Simulation summary

Crystal & Case & Method & Remark & Result \\
\hline
free-standing (001) slab of polar orthorhombic (Pca21) Hf$_{0.5}$Zr$_{0.5}$O$_2$ with 6 cation layers & polar axis c, Hf and Zr in alternate planes, 1×2 cell, with 2 × (OH⁻ added on the positive face and H⁺ added on the negative face), doped with 1 Ce for Hf per 53 Å² cell, dopants in the outermost cation layer at the polarization's positive face & PBEsol on r2SCAN+rVV10 geometries & not checked against measurements; sensitive to the arrangement of H & change on doping in the vacuum-level step (polarization's positive face minus polarization's negative face) 0.05 eV \\
free-standing (111) slab of polar orthorhombic (Pca21) HfO$_2$ with 6 cation layers & polar axis c, with 1 × (OH⁻ added on the positive face and H⁺ added on the negative face), doped with 1 Si for Hf per 45 Å² cell, dopants in the outermost cation layer at the polarization's negative face & r2SCAN+rVV10 & not checked against measurements; includes a lasting rearrangement of the host; sensitive to the arrangement of H & change on doping in the vacuum-level step (polarization's positive face minus polarization's negative face) -0.89 eV \\
free-standing (010) slab of polar orthorhombic (Pca21) HfO$_2$ with 6 cation layers & polar axis c, 2×1 cell, bare, doped with 2 N for O and 1 O vacancy per 53 Å² cell, dopants in the middle layers & r2SCAN on r2SCAN+rVV10 geometries & not checked against measurements; the doped film is only metastable; includes a rearrangement of a face; its sign can depend on which middle layer the dopants took & change on doping in the vacuum-level step (face with the higher vacuum level before doping minus face with the lower vacuum level before doping) -0.02 eV \\
free-standing (100) slab of polar orthorhombic (Pca21) Hf$_{0.5}$Zr$_{0.5}$O$_2$ with 6 cation layers & polar axis c, alternating Hf and Zr cation planes, 1×2 surface supercell, unpassivated, 2 Nd_Hf + 1 V_O per 51 Å² cell, dopants in the middle layers & r2SCAN on r2SCAN+rVV10 geometries & not checked against measurements; the doped film is only metastable; its sign can depend on which middle layer the dopants took & change on doping in the vacuum-level step (face with the higher vacuum level before doping minus face with the lower vacuum level before doping) -0.53 eV \\
m-Hf$_{0.5}$Zr$_{0.5}$O$_2$ (-111) slab in vacuum (P21/c, 6 cation layers) & Hf and Zr in alternate planes, with 2 H2O taken up on each face, doped with 2 N for O and 1 O vacancy per 44 Å² cell, dopants in the outermost cation layer at the face with the higher vacuum level before doping & r2SCAN+rVV10 & not checked against measurements; sensitive to the arrangement of H & change on doping in the vacuum-level step (face with the higher vacuum level before doping minus face with the lower vacuum level before doping) -0.85 eV \\
free-standing (001) slab of polar orthorhombic (Pca21) ZrO$_2$ with 6 cation layers & c-polar, 1×2 cell, 2 OH⁻ on the +P face and 2 H⁺ on the −P face, 1 La-for-Zr and 1 F-for-O per 53 Å² cell, dopants in the surface cation layer at the +P end & r2SCAN+rVV10 & not checked against measurements; sensitive to the arrangement of H & change on doping in the vacuum-level step (polarization's positive face minus polarization's negative face) 0.13 eV \\
isolated slab with 6 metal-atom layers built from bulk P42/nmc Hf$_{0.5}$Zr$_{0.5}$O$_2$ in the (101) orientation & indexed on a 3.6 × 3.6 × 5.2 Å cell, Hf and Zr in alternate planes, 1×2 cell, bare, doped with 1 Si for Hf per 90 Å² cell, dopants in the middle layers & r2SCAN on r2SCAN+rVV10 geometries & not checked against measurements; its sign can depend on which middle layer the dopants took & change on doping in the vacuum-level step (face with the higher vacuum level before doping minus face with the lower vacuum level before doping) -0.03 eV \\
a free-standing (-111) film of 6 cation layers cut from monoclinic (P21/c) ZrO2 & with 2 H2O taken up on each face, doped with 2 Gd for Zr and 1 O vacancy per 44 Å² cell, dopants in the second cation layer & r2SCAN on r2SCAN+rVV10 geometries & not checked against measurements; sensitive to the arrangement of H & change on doping in the vacuum-level step (face near the dopants minus far face) -0.39 eV \\
m-Hf$_{0.5}$Zr$_{0.5}$O$_2$ (-111) slab in vacuum (P21/c, 6 cation layers) & Hf and Zr in alternate planes, with 2 H2O taken up on each face, doped with 1 Ti for Hf per 44 Å² cell, dopants in the outermost cation layer at the face with the higher vacuum level before doping & LDA on r2SCAN+rVV10 geometries & not checked against measurements; sensitive to the arrangement of H & change on doping in the vacuum-level step (face with the higher vacuum level before doping minus face with the lower vacuum level before doping) 0.11 eV \\
free-standing (001) slab of polar orthorhombic (Pca21) ZrO$_2$ with 6 cation layers & P ∥ c, 1×2 supercell of area 53 Å², 2 OH⁻/H⁺ adsorbate pairs on the +/− polar faces, 2 Y on Zr sites plus 1 V_O, dopants in the first cation layer at the + face & r2SCAN on r2SCAN+rVV10 geometries & not checked against measurements; includes a lasting rearrangement of the host; sensitive to the arrangement of H & change on doping in the vacuum-level step (polarization's positive face minus polarization's negative face) 0.20 eV \\
free-standing (001) slab of polar orthorhombic (Pca21) Hf$_{0.5}$Zr$_{0.5}$O$_2$ with 6 cation layers & polar c axis, alternate Hf and Zr layers, 1 × 2 in-plane cell, OH⁻/H⁺ passivation (2 of each, OH⁻ on the positive face, H⁺ on the negative face), 2 Dy-for-Hf substitution and 1 O vacancy per 53 Å² cell, dopants in the middle of the film & r2SCAN on r2SCAN+rVV10 geometries & not checked against measurements; includes the doped film's leaving its phase; includes a move of the O vacancy to the surface; sensitive to the arrangement of H; its sign can depend on which middle layer the dopants took & change on doping in the vacuum-level step (polarization's positive face minus polarization's negative face) -2.89 eV \\